In2Rh2Ca(100) slab [P4/mbm, tetragonal], terminated by half a layer of Ca, with RhIn beneath
functional: r2SCAN
surface energy γ: 1.11 J/m^2

GeSi7 [P-43m, cubic], Ga dopant on a Ge site
functional: r²SCAN with HSE06 band edges
(0/1−) thermodynamic transition level above the valence band edge: 0.05 eV
(0/1−) thermodynamic transition level below the conduction band edge: 0.92 eV

barium ditelluride (BaTe2) [Pnma, orthorhombic], (001) surface plane, Te-terminated, with Te beneath, from the bulk band edges
functional: HSE06
EA: 4.59 eV

In3TlS5(100) slab [C2/m, monoclinic], TlS-terminated, with In beneath, from the bulk band edges
functional: r2SCAN
EA: 4.12 eV

Zn4SeS3 [P-43m, cubic], Se antisite on the Zn site
functional: HSE06
(1−/2−) thermodynamic transition level above the valence band edge: 2.22 eV
(1−/2−) thermodynamic transition level below the conduction band edge: 0.84 eV

BiAgLa2S5(001) slab [Pnma, orthorhombic], Ag-terminated, with S beneath
functional: r2SCAN
outward relaxation of surface Ag atoms relative to the slab center: -0.41 Å

2H-aluminum nitride, pair made of a Si dopant on an Al site and a B dopant on an Al site
functional: HSE06
remark: shallow levels aren't counted
most positive stable charge state: 2 e
lowest stable charge state: -1 e

Al7BN8 [Cm, monoclinic], vanadium dopant on an Al site, on the 4b lattice site at 0.34, 0.24, 0.17
functional: r²SCAN with HSE06 band edges
unpaired-spin count for q = +2: 0.00
unpaired-spin count for q = +1: 1
unpaired-spin count for q = 0: 2
unpaired-spin count for q = -1: 3
unpaired-spin count for q = -2: 2

Bi6MgO8(SO4)2 [C2], O vacancy, site 2b at 0 0.28 0.5
functional: r²SCAN with HSE06 band edges
remark: further charges may be stable
emission linewidth at 300 K for hole capture by the 0 charge state: 0.58 eV

ZnCdTe2(10-12) slab [P3m1, trigonal], terminated by half a layer of Te, with Zn beneath, from the bulk band edges
functional: HSE06
EA: 4.44 eV

NiLaSb(110) slab [F-43m, cubic], NiLaSb-terminated, with NiLaSb beneath, from the bulk band edges
functional: r2SCAN
ionization potential: 3.38 eV

orpiment (As2S3) [P21/c], Se on As's site, site 4e at 0.1 0.31 0.23, in the growth that favours it most
functional: r²SCAN+rVV10 with HSE06 band edges
defect formation energy ΔH_D,q (q = +1, E_F = E_V): -0.10 eV
defect formation energy ΔH_D,q (q = 0, E_F = E_V): 1.10 eV
defect formation energy ΔH_D,q (q = -1, E_F = E_V): 2.56 eV